DFT (r2SCAN) predicts that orthorhombic PdMn₂ (Cmmm, orthorhombic) has a maximum on-site magnetic moment of 4.03 μ_B, a magnetization of 0.00 T, an unsigned degree of spin polarisation at E_F of 0.00 % and an E(lowest non-FM order) − E(FM) of -158.8 meV per magnetic atom.
DFT (r2SCAN) predicts that MgAl3GeN5 (Pmn21) has a V/N of 11 Å3/atom.
DFT (r2SCAN) predicts that monoclinic WRu₄Sr₈TeO₂₄ (P2/m, monoclinic) has a shear modulus μ of 53 GPa and an elastic modulus of 138 GPa.
r2SCAN+rVV10 gives triclinic TaGa₂Cu₂Se₅ (P1, triclinic) a ρ_calc of 6.62 g/cm³, an energy above the convex hull of competing phases of 106 meV per atom, a cohesive energy E_c of 4.15 eV atom⁻¹ and a total density of states (TDOS) at E_F of 0.11 per eV per atom.
DFT (r2SCAN) predicts that orthorhombic NbCuSr₃N₄ (Pnna, orthorhombic) (no spin) has a ρ_calc of 5.23 g/cm³ and a cohesive energy E_c of 4.84 eV atom⁻¹.
DFT (r2SCAN) predicts that monoclinic ZnVC (P2₁/m, monoclinic) has an E_form of -0.3 eV atom⁻¹.
r2SCAN+U gives T-phase bismuth ferrite a net spin moment of 0.0 μB per atom. As measured, BiFeO3 (perovskite) has a saturation moment per atom of 0.01 μB (in a saturating field, 5 K, weak ferromagnetism of canted antiferromagnet, epitaxial film, SQUID magnetometry).
r2SCAN+U gives monoclinic Tc₃AlCu₃LaO₁₂ (P2/c, monoclinic) a ρ_calc of 6.71 g/cm³ and an energy above the convex hull of competing phases of 4 meV per atom.
hybrid DFT (HSE06) gives cubic Cd₄Na₃SbS₈ (P-43m, cubic) a theoretical band-gap energy of 1.6 eV.
r2SCAN+rVV10 predicts that tetragonal YbLi₂GeTe₄ (I-42m, tetragonal) (remark: the magnetic order is undecided) has a maximum on-site magnetic moment of 0.10 μ_B and a magnetization of 0.00 T.
r2SCAN+U+rVV10 predicts that orthorhombic MnFeO₃H (Pmmn, orthorhombic) has a maximum on-site magnetic moment of 4.10 μ_B, a magnetization of 0.00 T and an E(lowest non-FM order) − E(FM) of -150 meV per magnetic atom.
r2SCAN+U gives rhombohedral TcWCu₂O₆ (R-3, rhombohedral) a maximum on-site magnetic moment of 1.56 μ_B, a magnetization of 0.00 T and an E(lowest non-FM order) − E(FM) of -62.6 meV per magnetic atom.